Simulation summary

compound & symmetry & theory & remark & highest optical phonon frequency at Γ [cm-1] \\
\hline
orthorhombic MgHg3Se2Te2 & Cmm2, no. 35 & LDA & without LO-TO splitting & 319 \\